Simulation summary

[GGA-PBEsol] layered hexagonal Al₀.₇₅Sc₀.₂₅N alloyed with Mg and Zr (8.33% and 8.33% of the cation sublattice, respectively), flat layers imposed, stress-free, one quasi-random Al28Sc12Zr4Mg4N48 cell (remark: not checked against measurements): unit-cell parameter a = 3.462 Å, lattice parameter c = 4.321 Å
[r²SCAN+rVV10 on r²SCAN geometries] W atom dissolved interstitially in amorphous Si₃N₄, charge +2, Fermi level at mid-gap, mean over cells' lowest sites (remark: not checked against measurements; a learned potential made the glass; the guest binds to a flaw of the glass in some cells; the glass settled further in some cells): solution energy with respect to elemental bulk W = 3.87 eV, solution energy (atomic W reference) = -4.48 eV
[rev-vdW-DF2] elementary step CH₃C(O)O* + * → CH₃CO* + O* on Pt(111): dTS(C-O), breaking bond = 1.94 Å, imaginary frequency of the transition state (magnitude, rigid slab) = 252 cm⁻¹, net charge on the adsorbate at the saddle point (Bader partitioning) = -0.66 e, zero-point vibrational energy correction to the forward reaction barrier = -0.07 eV
[ωB97M-V//r²SCAN+rVV10 with a CCSD(T) cluster correction] hydroxylated α-cristobalite SiO₂(101) surface with a single-silanol density of 4.9 OH/nm², etch step (*O)3Si(OH) + HF(g) + NH3(g) → (*O)2SiF(OH) + *OH + NH3(g) (HF breaking the Si-O back bond, with NH3 as the proton's relay), 1.63 nm² cell (remark: r2SCAN+rVV10 missed its lab check on barriers; a barrierless path may exist; a better way to the gas may need less; a higher saddle may lie on the way; other bonds change too; the saddle covers only a later part of the step): overall barrier including desorption (largest rise from any state to a later one) = 1.51 eV
[DD-RSH-CAM] luzonite-type Ga₀.₇₅Al₀.₂₅As, indium-for-aluminum substitution, an ordered alloy: only thermodynamically stable charge state = 0.00 e
[r2SCAN meta-GGA] Cu substitution for Mo at the (103)[010] symmetric tilt GB in C11b-type MoSi₂, most stable site, one solute atom per 0.99 nm²: shortest Cu–Si interatomic distance involving the solute = 2.43 Å, shortest Cu–Mo interatomic distance involving the solute = 2.97 Å, QTAIM charge of the Cu solute = -0.06 e, V_Vor(Cu solute) = 13.5 Å3
[HSE06 on r²SCAN geometries] α-Ga2O3 (R-3c) with Ce on 6.25% of the Ga sites (2.6×10²¹ cm⁻³), periodic array of neutral dopants, at the undoped r2SCAN lattice, no spin-orbit coupling (remark: not checked against measurements; the valence band edge is ill-defined): calculated mean energy of the second-lowest majority-spin in-gap impurity band relative to the VBM = 3.72 eV, calculated bottom of the second-lowest majority-spin impurity band in the gap above the valence band edge = 3.71 eV, calculated upper edge of the second-lowest majority-spin in-gap impurity band relative to the VBM = 3.72 eV, band filling of the second-lowest majority-channel impurity band inside the gap = 100 %, Ce site projection of the second-lowest spin-majority in-gap defect band = 98 %, fraction of the second-lowest majority-spin in-gap impurity band localized on the neighbors of Ce = 1 %
[r²SCAN ΔSCF] α-Al₂O₃ [R3̄c, no. 167], complex of an yttrium-for-aluminum substitution and a gallium-for-aluminum substitution, charge -2, atom: Y with 6 O at 2.15 to 2.21 Å and 1 Ga at 2.60 Å, part of the defect (remark: such values missed their lab check, which had only other elements): Y 3d BE shift referenced to the yttrium-on-aluminum defect with charge 0 = -2.79 eV, initial-state contribution to the Y 3d core-level shift relative to substitutional Y on the Al site in charge state 0 = -2.25 eV, final-state contribution to the Y 3d core-level shift relative to Y on the Al site in charge state 0 = -0.54 eV
[r²SCAN+rVV10] Cl-terminated m-HfO₂(1̄11) (9.2 Cl nm⁻²), ligand transfer Cl* + SiI(CH3)3 → I* + SiCl(CH3)3, which hands I to a top Hf atom (originally bonded to 4 O and 3 Cl), 1.31 nm² cell (remark: not checked against measurements; a far lower form of the product probably exists; includes a rearrangement after desorption; includes the strain of a crowded layer): desorption energy of the gaseous reaction product = -1.53 eV
[HSE06 hybrid DFT] zinc-blende SiGe [F-43m], interstitial Zn, an ordered alloy, charge +1, spin 1/2, about Td symmetry, nucleus: Zn with 4 Si at 2.50 Å and 6 Ge at 2.83 Å, part of the defect and with the most spin: CQ(⁶⁷Zn) = 0.00 MHz, atomic spin population (Voronoi partitioning) = 0.221 electrons, s contribution to the site's PAW-sphere spin magnetisation = 0.174 electrons, p contribution to the site's PAW-sphere spin magnetisation = 0.009 electrons, Nd↑ − Nd↓ in the atom's PAW sphere = -0.004 electrons
[r²SCAN on HSE06 geometries] hexagonal La₂O₃ [P3̄m1, no. 164], complex of a hafnium-for-lanthanum substitution and a hafnium-for-lanthanum substitution, charge -1, spin 1/2, about C1 symmetry, nucleus: La with 7 O at 2.35 to 3.13 Å, 3.65 Å from the atom with the most spin (remark: this charge is never the stable one; the cell is far too small for this state; the isotropic part lacks core polarization): ¹³⁹La isotropic hyperfine coupling constant = 63.0 MHz, anisotropic ¹³⁹La hyperfine coupling constant b (A∥ = a + 2b) = 7.31 MHz
[RPBE//r²SCAN+rVV10] partially F-substituted Ge(100)-(2×1) with one OH and one H per dimer and all OH on the same side of the row, 1.6 OH nm⁻² exchanged for F, reaction OH(surface) + 1/2 F2(g) → F(surface) + 1/2 O2(g) + 1/2 H2(g), 1.28 nm² cell (remark: r2SCAN+rVV10 missed its lab check on metals): cumulative average reaction energy up to this coverage, starting from zero = -0.66 eV
[HSE06 on r²SCAN geometries] amorphous Ga-Zn-O with Ga:Zn = 2:1, Ga atom (bonded to 4 O; 3.66 Å from the defect) at an O vacancy (charge 0; the missing O was bonded to 3 Ga; nearest metals Ga at 1.4 Å, Ga at 2.2 Å, Ga at 2.8 Å, Zn at 3.3 Å and Ga at 3.3 Å) (remark: such values missed their lab check; a learned potential made the glass): ⁷¹Ga QCC (C_Q) = -10.6 MHz
[optB88-vdW//rev-vdW-DF2] decomposition of adsorbed CH₃NC(CH₃)NCH to adsorbed CH₃CNCH and adsorbed CH₃N on Co/Si-terminated CoSi₂(110) (remark: the same calculation in rev-vdW-DF2 missed its lab check): intrinsic activation energy of the surface step, from the adsorbed reactant = 0.95 eV
[r²SCAN+rVV10//rev-vdW-DF2] SiCl adsorbed on Si-terminated NiSi2(111) precovered with 15.6 Si per nm², 1.15 nm² cell (remark: the same calculation in rev-vdW-DF2 missed its lab check on clean surfaces; the surface itself rearranges): formation energy relative to SiH₄(g), HCl(g) and H₂(g) = -0.36 eV, adsorption energy relative to that on the clean surface (positive = destabilized) = 0.45 eV
[RPBE at r²SCAN's lattice] zinc-blende GaAs [F-43m], B on Ga's site next to Zn on Ga's site, charge -1, Cs symmetry, local vibrational mode: the 2nd highest of 3: harmonic wavenumber for a supercell of 64 lattice sites with single-k-point sampling = 513 cm⁻¹
[HSE06 on r²SCAN+rVV10 geometries] Mg-doped wurtzite AlN with 12.5% cation substitution and compensating N vacancies on 4.17% of N sites, stress-free, one quasi-random Al42Mg6N46 cell, lowest unconstrained path found for polarization reversal in 48 formula units (remark: not checked against measurements): ΔEsw (switching barrier) = 70.3 meV per formula unit
[r2SCAN meta-GGA] a-InGaZnO₄ (cooling rate 3 K/ps), O atom (bonded to 1 Ga and 2 Zn; 2.78 Å from the defect) at an O vacancy (charge +2; the missing O was bonded to 1 Ga and 2 Zn; nearest metals Zn at 2.2 Å, Ga at 2.7 Å, Zn at 2.8 Å, Zn at 3.0 Å and Ga at 3.5 Å) (remark: such values missed their lab check; a learned potential made the glass; includes a lasting rearrangement of the glass): ¹⁷O NMR quadrupolar coupling parameter C_Q = 4.43 MHz, EFG asymmetry parameter η = 0.69
[r2SCAN meta-GGA] an O vacancy with added 2 F near the interface of La-doped HfO2/SiO2 on Si(001), 0.2 Å into the amorphous HfO2 from interface 2, the first interface of SiO2 with HfO2 (remark: one site in one model; includes a wider rearrangement of the stack; a lower structure may be missing; not checked against measurements): ΔE_pass (molecular F₂ reference, EF at Si midgap, negative if exothermic) = -8.80 eV, passivation reaction energy (negative if exothermic) from 2 HF, releasing H2 (Fermi level at mid-gap of Si) = -3.16 eV
[harmonic transition-state theory on rev-vdW-DF2] iodine loss from adsorbed TiI₄ (TiI₄* → TiI₃* + I*) on the Si-terminated C54-TiSi₂(111) slab carrying 8.8 preadsorbed CH₃/nm², 1.36 nm² cell (remark: this method missed its lab check on clean surfaces' barriers; the surface itself rearranges; the layer rearranges into a higher form than its reference, and a lower one may exist; may include a further rebuilding of the surface; may be too fast, as any rise to the separated fragments isn't counted): lg(k_fwd/s⁻¹) at 200 °C = -2.7, lg(k_fwd/s⁻¹) at 300 °C = -0.1, lg(k_fwd/s⁻¹) at 400 °C = 1.7, base-10 logarithm of the reaction probability per incident gas molecule at 300 °C, if not blocked by the layer = -12.3
[CCSD(T)//ωB97X-D3(BJ)] dissociative electron ionisation of an isolated NbCl₄(NCO) molecule into NbCl₃(NCO)⁺, atomic chlorine and 2 outgoing electrons (remark: not checked against measurements; some of this molecule's thresholds have a large triples correction): thermodynamic threshold (T = 0 K) = 10.50 eV
[r2SCAN meta-GGA] NbAl₃ [I4/mmm, no. 139], tin-for-aluminum substitution, the lowest of the inequivalent sites: q_Bader(Sn) = -1.18 e, Sn magnetic moment = 0 μ_B, Ω_rel = 6.3 Å3, d_min(Sn-Al) = 2.79 Å, d_min(Sn-Nb) = 2.89 Å
[optB88-vdW on rev-vdW-DF2 geometries] pristine Al(111), ordered monolayer of the thiol C6H5F9S (R-SH → RS* + ½ H2, R = 1H,1H,2H,2H-perfluorohexyl), 3.63 molecules per nm², 1 per cell (remark: this kind of calculation missed its lab check; such changes were mostly too negative; noisy by about 0.05 eV; a thicker slab binds a little more weakly): coating-induced work function change = 0.87 eV
[r²SCAN+rVV10 with HSE06 band edges] stibnite Sb2S3 [Pnma], interstitial B, in the growth that favours it most, with chemical potentials relative to the elements of -0.45 eV for B (remark: a lower state may be missing; not checked against measurements): charge-state +3 formation energy (EF at the VB maximum) = -1.84 eV, charge-state +2 formation energy (EF at the VB maximum) = -0.70 eV, charge-state +1 formation energy (EF at the VB maximum) = -0.14 eV, charge-state -1 formation energy (EF at the VB maximum) = 2.77 eV, E_form (EF at midgap) = 0.77 eV
[r²SCAN+rVV10//rev-vdW-DF2] reaction Cu(P(CH3)3)Cp(g) + Al(CH3)3(g) → Cu(s) + Al(CH3)2Cp(g) + P(CH3)3(g) + 1/2 C2H4(g) + 1/2 H2(g) (remark: this method missed its lab check, putting depositions too far uphill): ΔEel for the reaction = -0.06 eV, reaction free energy ΔG(T = 200 °C, pi = 1 bar for each gas) = -0.65 eV, reaction free energy ΔG(T = 300 °C, pi = 1 bar for each gas) = -0.75 eV, reaction free energy ΔG(T = 400 °C, pi = 1 bar for each gas) = -0.85 eV
[r²SCAN with HSE06 band edges + a polaron self-interaction correction] zircon-type ZrSiO₄, strontium-for-zirconium substitution, in the growth that favours it most, with chemical potentials relative to the elements of -6.16 eV for Sr and -9.29 eV for Zr (remark: not checked against measurements): charge-state -1 formation energy (EF at the VB maximum) = 6.67 eV
[ωB97X-D3(BJ)] the gas-phase ligand exchange ReF6 + SiH2Cl2 → ReHF5 + SiHCl2F: Re–H internuclear separation for the new bond in the first-listed product = 1.64 Å, first-product Mayer bond order for the newly created Re–H bond = 0.95, Hirshfeld partial charge on the Re atom of the first product = 0.83 e, r(Si–F) for the bond formed in the second product = 1.59 Å, MBO(Si–F) for the new bond in the second product = 1.15, Hirshfeld atomic charge of Si in the second reaction product = 0.43 e
[HSE06 hybrid DFT] O_i point defect near the interface of a-Al₂O₃ on a-InGaZn₄O₇, 0.3 Å into the amorphous Al2O3 from interface 2, bonded to 3 Al at charge 0, bonded to 3 Al at charge -2 (remark: one site in one model; a metastable level; the defect moves or rebonds away from this site; not converged with the cell's size; this method missed its lab check; includes rebonding): ΔQ (0/-1) = 12.6 amu^½ Å
[r²SCAN ΔSCF on r²SCAN+rVV10 geometries] bixbyite Y₂O₃(111) fluorinated to 3.1 bridge-bonded F atoms nm⁻², O atom (in C5HF6O2; bonded to C, and to Y of the surface; one of 2 alike) of reacted hexafluoroacetylacetone (enol) (split into C5HF6O2 (on Y) and H (on O)), coverage 0.52 per nm² (remark: not checked against measurements; other products may be lower; less sure, as electrons probably drifted into a level that the hole pulls down): O 1s XPS binding-energy shift relative to O bonded to C in gaseous 1,1,1,5,5,5-hexafluoro-2,4-pentanedione = -1.89 eV, screening (final-state) part of the O 1s binding-energy shift vs. O bonded to C in gas-phase hexafluoroacetylacetone = -1.25 eV
[rev-vdW-DF2] SiH₂I₂* → SiH₂I* + I* step on Ni-terminated δ-Ni₂Si(100), indexed with b < a < c, at an Cl precoverage of 5.7 nm⁻², 1.05 nm² cell (remark: not checked against measurements; an adsorbed state may be short-lived; it may split as it lands): reaction energy at infinite separation of the adsorbed species = -1.25 eV
[BEEF-vdW + harmonic transition-state theory on rescaled rev-vdW-DF2 geometries and vibrations] N out-diffusion at the Ru(101̄1) surface, the most weakly bound atom of an adsorbed layer of 10.6 N atoms/nm² (7 per cell), with the others left on the surface, from its most stable site up to 2.15 Å deep to that on the surface (remark: not checked against measurements; the highest saddle may be that of a move along the surface): decadic logarithm of the 200 °C rate coefficient in s⁻¹ = 0.6, decadic logarithm of the 300 °C rate coefficient in s⁻¹ = 2.8, decadic logarithm of the 400 °C rate coefficient in s⁻¹ = 4.4
[ωB97X-D3(BJ)] the gas-phase ligand exchange InCl3 + SiH(CH3)3 → InHCl2 + SiCl(CH3)3: length of the reacting In–Cl bond in the first reactant = 2.28 Å, Mayer bond index for the In-Cl bond that reacts in the first reactant = 1.06, In partial charge in the first reactant (Hirshfeld scheme) = 0.67 e, reacting Si-H bond distance in reactant 2 = 1.49 Å, MBO(Si–H) for the reacting bond in the second reactant = 0.94, silicon partial charge in reactant 2 (Hirshfeld scheme) = 0.36 e